Computed values

formula & space group & system & method & remark & highest zone-center phonon [cm-1] \\
\hline
orthorhombic NbW2Ta & Pmmm & with the lattice vectors of TaW2Mo & PET-OMAD-S (machine-learned potential) & without LO-TO splitting & 263 \\
hexagonal IrLi & P-6m2 & - & PET-OMAD-S (machine-learned potential) & without LO-TO splitting & 452 \\